Computed values

Compound; System; Functional; Remark; Result
initially bare Al(100), after adsorbing 0.8 F per nm²; reaction HF(g) → F(surface) + 1/2 H2(g), 1.27 nm² cell; RPBE//r2SCAN+rVV10; r2SCAN+rVV10 missed its lab check; coverage-averaged reaction energy, 0 → this coverage -1.15 eV
Si0.5Ge0.5(100)-(2×1), initially with one H on each dimer atom, in which 1.6 H per nm² have been swapped for Br; reaction H(surface) + 1/2 Br2(g) → Br(surface) + 1/2 H2(g), surface unit cell of 1.23 nm²; RPBE//r2SCAN+rVV10; "r2SCAN+rVV10 missed its lab check on metals; one random arrangement of the alloy"; coverage-averaged reaction energy, 0 → this coverage -1.18 eV
Si(100)-(2×1), with one H on each dimer atom, after replacing 1.7 H per nm² by F; reaction H(surface) + 1/2 F2(g) → F(surface) + 1/2 H2(g), 1.18 nm² cell; HSE06//r2SCAN+rVV10; r2SCAN+rVV10 missed its lab check on metals; coverage-averaged reaction energy, 0 → this coverage -3.74 eV
initially bare AlN(10-10), after replacing 1.1 N per nm² by 3 Cl each; reaction N(surface) + 3 HCl(g) → 3 Cl(surface) + NH3(g), 0.93 nm² cell; rev-vdW-DF2//r2SCAN+rVV10; not checked against measurements; coverage-averaged reaction energy, 0 → this coverage -4.99 eV
initially bare amorphous HfO2, after adsorbing 2.5 HBr per nm²; reaction HBr(g) → HBr(surface, split or whole), 1.20 nm² cell; RPBE//r2SCAN+rVV10; "not checked against measurements; a rebuilt layer, which a real surface needn't reach; one patch of a glass that a learned potential made"; "coverage-averaged reaction energy, 0 → this coverage -1.17 eV; mean differential reaction energy over the coverage step from 0.8 per nm² to this coverage -0.85 eV"
pristine GaN(10-10) after adsorption of 9.1 HCl/nm²; reaction HCl(g) → HCl(surface, split or whole), surface unit cell of 0.99 nm²; RPBE//r2SCAN+rVV10; "not checked against measurements; a rebuilt layer, which a real surface needn't reach"; "coverage-averaged reaction energy, 0 → this coverage -1.58 eV; mean differential reaction energy over the coverage step from 6.1 per nm² to this coverage -0.22 eV"
initially bare Ge(100), with buckled dimers (p(2×2)), after adsorbing 3.1 O per nm²; reaction 1/2 O2(g) → O(surface), 1.28 nm² cell; rev-vdW-DF2//r2SCAN+rVV10; "r2SCAN+rVV10 missed its lab check on metals; a rebuilt layer, which a real surface needn't reach"; "coverage-averaged reaction energy, 0 → this coverage -2.62 eV; mean differential reaction energy over the coverage step from 1.6 per nm² to this coverage -2.80 eV"
rearranged hydroxylated hexagonal La2O3(0001) surface with OH groups, after substitution of F for 0.8 OH per nm²; reaction OH(surface) + HF(g) → F(surface) + H2O(g), surface unit cell of 1.20 nm²; RPBE//r2SCAN+rVV10; not checked against measurements; coverage-averaged reaction energy, 0 → this coverage -0.98 eV
initially bare Ni(111), after adsorbing 1.6 Cl per nm²; reaction 1/2 Cl2(g) → Cl(surface), 0.62 nm² cell; rev-vdW-DF2//r2SCAN+rVV10; r2SCAN+rVV10 missed its lab check; coverage-averaged reaction energy, 0 → this coverage -2.19 eV
initially bare MgO(100), after adsorbing 2.8 HF per nm²; reaction HF(g) → HF(surface, split or whole), 1.41 nm² cell; RPBE//r2SCAN+rVV10; "not checked against measurements; a rebuilt layer, which a real surface needn't reach"; "coverage-averaged reaction energy, 0 → this coverage -1.08 eV; mean differential reaction energy over the coverage step from 0.7 per nm² to this coverage -1.22 eV"
initially bare anatase TiO2(101), after replacing 3.4 O per nm² by S; reaction O(surface) + 1/2 S2(g) → S(surface) + 1/2 O2(g), surface unit cell of 1.16 nm²; rev-vdW-DF2//r2SCAN+rVV10; not checked against measurements; coverage-averaged reaction energy, 0 → this coverage 1.88 eV
rearranged form of bare C54-TiSi2(001), after adsorbing 11.5 H per nm²; reaction 1/2 H2(g) → H(surface), 1.57 nm² cell; r2SCAN+rVV10; "not checked against measurements; a rebuilt layer, which a real surface needn't reach"; "coverage-averaged reaction energy, 0 → this coverage -0.19 eV; mean differential reaction energy over the coverage step from 7.7 per nm² to this coverage -0.18 eV"
initially bare Cu(111), after adsorbing 9.1 N per nm²; reaction N(g) → N(surface), 0.66 nm² cell; rev-vdW-DF2//r2SCAN+rVV10; "r2SCAN+rVV10 missed its lab check; a rebuilt layer, which a real surface needn't reach"; coverage-averaged reaction energy, 0 → this coverage -4.22 eV
2D MoS2 (one monolayer thick) after swapping 1.4 S atoms per square nanometre for F; reaction S(surface) + 1/2 F2(g) → F(surface) + 1/2 S2(g), surface unit cell of 1.40 nm²; rev-vdW-DF2//r2SCAN+rVV10; not checked against measurements; coverage-averaged reaction energy, 0 → this coverage 0.27 eV
rearranged NH2/NH-terminated amorphous Si3N4 after replacement of 2.6 NH2/nm² with F; reaction NH2(surface) + 1/2 F2(g) → F(surface) + 1/2 N2(g) + H2(g), surface unit cell of 1.16 nm²; HSE06//r2SCAN+rVV10; "not checked against measurements; its edge-sharing tetrahedra may be unusually reactive; one patch of a glass that a learned potential made"; coverage-averaged reaction energy, 0 → this coverage -2.80 eV
initially clean α-MoO3(010) surface with 7.0 O atoms per nm² each replaced by 2 F; reaction O(surface) + 2 HF(g) → 2 F(surface) + H2O(g), surface unit cell of 1.29 nm²; rev-vdW-DF2//r2SCAN+rVV10; "not checked against measurements; a rebuilt layer, which a real surface needn't reach; the slab may be too thin"; "coverage-averaged reaction energy, 0 → this coverage -0.39 eV; mean differential reaction energy over the coverage step from 5.4 per nm² to this coverage -0.51 eV"
initially bare TiN(111), ending in Ti, after replacing 3.2 N per nm² by 3 Cl each; reaction N(surface) + 3/2 Cl2(g) → 3 Cl(surface) + 1/2 N2(g), surface unit cell of 0.93 nm²; r2SCAN+rVV10; "not checked against measurements; r2SCAN+rVV10's magnetism here may be an artefact"; coverage-averaged reaction energy, 0 → this coverage -7.75 eV
alpha-Al2O3 (0001) bearing 15.3 bridging OH per nm², with 15.3 OH per nm² replaced by F; reaction OH(surface) + HF(g) → F(surface) + H2O(g), surface unit cell of 1.37 nm²; rev-vdW-DF2//r2SCAN+rVV10; not checked against measurements; "coverage-averaged reaction energy, 0 → this coverage -0.43 eV; mean differential reaction energy over the coverage step from 10.2 per nm² to this coverage -0.27 eV"
initially bare (110)-oriented rutile SnO2 after replacement of 2.3 × 10¹⁴ O atoms/cm² with 2 Cl per atom removed; reaction O(surface) + 2 HCl(g) → 2 Cl(surface) + H2O(g), surface unit cell of 1.29 nm²; r2SCAN+rVV10; "not checked against measurements; sensitive to the slab's thickness"; "coverage-averaged reaction energy, 0 → this coverage -2.29 eV; mean differential reaction energy over the coverage step from 1.6 per nm² to this coverage -2.15 eV"
initially bare Mo(110), after adsorbing 4.8 F per nm²; reaction 1/2 F2(g) → F(surface), 0.84 nm² cell; RPBE//r2SCAN+rVV10; r2SCAN+rVV10 missed its lab check; "coverage-averaged reaction energy, 0 → this coverage -3.68 eV; mean differential reaction energy over the coverage step from 3.6 per nm² to this coverage -3.64 eV"
rearranged form of amorphous SiO2 with free OH, after adsorbing 4.1 HCl per nm²; reaction HCl(g) → HCl(surface, split or whole), 1.45 nm² cell; r2SCAN+rVV10; "not checked against measurements; a rebuilt layer, which a real surface needn't reach; its edge-sharing tetrahedra may be unusually reactive; one patch of a glass that a learned potential made"; "coverage-averaged reaction energy, 0 → this coverage -0.87 eV; mean differential reaction energy over the coverage step from 2.8 per nm² to this coverage -0.49 eV"
Ag(111) + 13.9 Cl/nm² (adsorbed on the bare surface); reaction 1/2 Cl2(g) → Cl(surface), surface unit cell of 0.86 nm²; rev-vdW-DF2//r2SCAN+rVV10; "r2SCAN+rVV10 missed its lab check; a rebuilt layer, which a real surface needn't reach"; "coverage-averaged reaction energy, 0 → this coverage -1.24 eV; mean differential reaction energy over the coverage step from 10.4 per nm² to this coverage -1.04 eV"
fluorinated m-ZrO2(001), with 7.5 bridging F per nm², after adsorbing 7.5 HF per nm²; reaction HF(g) → HF(surface, split or whole), surface unit cell of 1.07 nm²; r2SCAN+rVV10; "not checked against measurements; a rebuilt layer, which a real surface needn't reach"; "coverage-averaged reaction energy, 0 → this coverage -1.47 eV; mean differential reaction energy over the coverage step from 5.6 per nm² to this coverage -1.36 eV"
initially pristine wurtzite ZnO(10-10) with HCl adsorbed at 1.5 nm⁻²; reaction HCl(g) → HCl(surface, split or whole), surface unit cell of 1.34 nm²; HSE06//r2SCAN+rVV10; not checked against measurements; "coverage-averaged reaction energy, 0 → this coverage -2.18 eV; mean differential reaction energy over the coverage step from 0.7 per nm² to this coverage -2.36 eV"
initially bare W(110), after adsorbing 14.2 Cl per nm²; reaction Cl(g) → Cl(surface), 0.85 nm² cell; RPBE//r2SCAN+rVV10; "r2SCAN+rVV10 missed its lab check; a rebuilt layer, which a real surface needn't reach"; coverage-averaged reaction energy, 0 → this coverage -2.84 eV
initially bare amorphous InGaZnO4, after replacing 3.4 O per nm² by S; reaction O(surface) + H2S(g) → S(surface) + H2O(g), 1.16 nm² cell; r2SCAN+rVV10; "not checked against measurements; one patch of a glass that a learned potential made"; "coverage-averaged reaction energy, 0 → this coverage -1.21 eV; mean differential reaction energy over the coverage step from 1.7 per nm² to this coverage -1.04 eV"
Ru(0001) + 4.0 Br/nm² (adsorbed on the bare surface); reaction HBr(g) → Br(surface) + 1/2 H2(g), surface unit cell of 0.76 nm²; r2SCAN+rVV10; this method missed its lab check; coverage-averaged reaction energy, 0 → this coverage -2.25 eV